{"formula": "orthorhombic In4PAs2Sb", "sg": "Cmmm", "xc": "r²SCAN", "electronic density of states near the Fermi level (within about 0.4 eV) [states/eV per atom]": 0.458}
{"formula": "triclinic Y2ScAl5N8", "sg": "P1", "xc": "MACE-MPA-0 (machine-learned potential)", "B0 [GPa]": 81}
{"formula": "rhombohedral Mg2InGa3O8", "sg": "R-3m", "xc": "GGA-PBEsol", "remark": "doubtful", "harmonic mean of the directional hole effective masses [m_0]": 1.517}
{"formula": "SnPt2S2TeSe3", "case": "sheet", "xc": "LDA", "remark": "doubtful", "electron affinity [eV]": 4.34}